DFT results

- Sc$_2$CaO$_4$ [Cmcm, #63], Ca interstitial: r2SCAN with HSE06 band edges (remark: further charges may be stable) transition level ε(2+/+) measured from the VBM 4.37 eV, transition level ε(2+/+) measured down from the CBM 0.12 eV, transition level ε(+/0) measured from the VBM 4.46 eV, transition level ε(+/0) measured down from the CBM 0.03 eV
- h-BN [P6$_3$/mmc, #194], B on the N site: HSE06 transition level ε(0/-) measured from the VBM 3.37 eV, transition level ε(0/-) measured down from the CBM 2.18 eV, transition level ε(-/2-) measured from the VBM 4.65 eV, transition level ε(-/2-) measured down from the CBM 0.90 eV
- 1:2 ordered perovskite Nb$_2$MgBa$_3$O$_9$, Ba vacancy, crystallographic site 2d, x/a = 1/3, y/b = 2/3, z/c = 0.33: r2SCAN with HSE06 band edges transition level ε(2+/+) measured from the VBM 0.36 eV, transition level ε(2+/+) measured down from the CBM 3.91 eV, transition level ε(-/2-) measured from the VBM 0.75 eV, transition level ε(-/2-) measured down from the CBM 3.52 eV
- bridgmanite (MgSiO$_3$) [Pnma, #62], Mg on the Si site: r2SCAN with HSE06 band edges (remark: further charges may be stable) transition level ε(-/2-) measured from the VBM 2.00 eV, transition level ε(-/2-) measured down from the CBM 5.94 eV